First-principles data

compound	system	functional	remark	Cu 2p3/2 binding energy (referenced to the Fermi level, calibrated to one measured line) [eV]	ΔEB(Cu 2p3/2) relative to the substrate line [eV]
clean Cu(111)	surface Cu atom (bonded to 9 Cu, and to Cl and Mo of the adsorbate; 0.1 Å above the adsorbate-free surface's top heavy atom) beside the adsorbed product of the step MoOCl4 → MoOCl3* + Cl*, coverage 1.14 × 10¹⁴ cm⁻²	RPBE ΔSCF on r2SCAN+rVV10 geometries	its lab check passed, but had no case like this; may be in another magnetic state; the product may have lower forms	932.61	-0.20